Simulation summary

According to r²SCAN, the complex formed by a substitutional N impurity at the O site and an Al vacancy in α-Al$_2$O$_3$ (space group R$\bar{3}$c, rhombohedral) (charge -3, C1 symmetry, atom: the defect's N, with 3 Al as neighbours) has a single-atom spring constant k$_{max}$ along the stiffest direction with all other atoms clamped of 35.4 eV/Å², an on-site force constant along the intermediate principal axis (all other atoms fixed) of 22.6 eV/Å² and a self-force constant along the softest principal axis with the rest of the lattice frozen of 9.68 eV/Å².

At the r²SCAN level, the complex formed by a substitutional Si impurity at the Sb site and a Sb vacancy in GaSb-I (charge 0, C1 symmetry, atom: the defect's Si, with 4 Ga as neighbours) shows a single-atom spring constant k$_{max}$ along the stiffest direction with all other atoms clamped of 11.7 eV/Å², an on-site force constant along the intermediate principal axis (all other atoms fixed) of 11.0 eV/Å² and a self-force constant along the softest principal axis with the rest of the lattice frozen of 8.29 eV/Å².

At the r²SCAN level, vanadium (V, which isn't a vacancy) on Si's site next to interstitial C in 4H-SiC (space group P63mc) (4H polytype, charge +3, Cs symmetry, atom: the defect's C, with 2 C and 1 V as neighbours) shows a single-atom spring constant k$_{max}$ along the stiffest direction with all other atoms clamped of 62.1 eV/Å², an on-site force constant along the intermediate principal axis (all other atoms fixed) of 23.1 eV/Å² and a self-force constant along the softest principal axis with the rest of the lattice frozen of 10.5 eV/Å².

At the r²SCAN level, P on Te's site next to interstitial H in ZnTe (space group F-43m) (charge 0, C3v symmetry, atom: the defect's P, with 1 H and 3 Zn as neighbours) (remark: the defect has a further local mode, which wasn't calculated) shows a single-atom spring constant k$_{max}$ along the stiffest direction with all other atoms clamped of 21.6 eV/Å², an on-site force constant along the intermediate principal axis (all other atoms fixed) of 11.2 eV/Å² and a self-force constant along the softest principal axis with the rest of the lattice frozen of 11.2 eV/Å².

According to r²SCAN, the complex formed by a substitutional Ge impurity at the Y site and a substitutional N impurity at the O site in cubic Y$_2$O$_3$ (space group Ia$\bar{3}$, cubic) (charge +1, C1 symmetry, atom: the defect's N, with 1 Ge, 3 Y and 5 O as neighbours) has a single-atom spring constant k$_{max}$ along the stiffest direction with all other atoms clamped of 19.1 eV/Å², an on-site force constant along the intermediate principal axis (all other atoms fixed) of 5.39 eV/Å² and a self-force constant along the softest principal axis with the rest of the lattice frozen of 4.99 eV/Å².

At the r²SCAN level, the complex formed by F in an interstitial position and O in an interstitial position in Ge-I (at the measured lattice, charge -1, Cs symmetry, atom: the defect's F, with 4 Ge and 1 O as neighbours) (remark: the cell may be too small) shows a single-atom spring constant k$_{max}$ along the stiffest direction with all other atoms clamped of 3.59 eV/Å², an on-site force constant along the intermediate principal axis (all other atoms fixed) of 3.11 eV/Å² and a self-force constant along the softest principal axis with the rest of the lattice frozen of 2.17 eV/Å².

At the r²SCAN level, a substitutional S impurity at the O site in m-HfO$_2$ (charge +2, at a 3-fold site of O, C1 symmetry, atom: the defect's S, with 1 O and 3 Hf as neighbours) shows a single-atom spring constant k$_{max}$ along the stiffest direction with all other atoms clamped of 25.6 eV/Å², an on-site force constant along the intermediate principal axis (all other atoms fixed) of 15.2 eV/Å² and a self-force constant along the softest principal axis with the rest of the lattice frozen of 9.40 eV/Å².

According to r²SCAN, the complex formed by a substitutional Te impurity at the P site and H in an interstitial position in zinc-blende GaP (space group F$\bar{4}$3m, cubic) (charge 0, C3v symmetry, atom: the defect's H, with 1 Ga as neighbours) (remark: the cell may be too small) has a single-atom spring constant k$_{max}$ along the stiffest direction with all other atoms clamped of 10.4 eV/Å², an on-site force constant along the intermediate principal axis (all other atoms fixed) of 2.40 eV/Å², a self-force constant along the softest principal axis with the rest of the lattice frozen of 2.40 eV/Å² and a harmonic zero-point energy difference (H minus D) of 59 meV.

At the r²SCAN level, B on Ga's site next to Be on Ga's site in wurtzite GaN (space group P63mc) (charge 0, Cs symmetry, atom: the defect's B, with 4 N as neighbours) shows a single-atom spring constant k$_{max}$ along the stiffest direction with all other atoms clamped of 19.1 eV/Å², an on-site force constant along the intermediate principal axis (all other atoms fixed) of 16.2 eV/Å² and a self-force constant along the softest principal axis with the rest of the lattice frozen of 13.2 eV/Å².

According to r²SCAN, the complex formed by a substitutional F impurity at the O site and a Hf vacancy in zircon-type HfSiO$_4$ (charge -1, C1 symmetry, atom: the defect's O, with 1 O, 1 Si and 1 Hf as neighbours) has a single-atom spring constant k$_{max}$ along the stiffest direction with all other atoms clamped of 28.3 eV/Å², an on-site force constant along the intermediate principal axis (all other atoms fixed) of 22.0 eV/Å² and a self-force constant along the softest principal axis with the rest of the lattice frozen of 6.17 eV/Å².

At the r²SCAN level, Mg on Ga's site next to Si on Ga's site in zinc-blende GaAs (space group F-43m) (charge 0, Cs symmetry, atom: the defect's Mg, with 4 As as neighbours) shows a single-atom spring constant k$_{max}$ along the stiffest direction with all other atoms clamped of 8.08 eV/Å², an on-site force constant along the intermediate principal axis (all other atoms fixed) of 7.82 eV/Å² and a self-force constant along the softest principal axis with the rest of the lattice frozen of 7.18 eV/Å².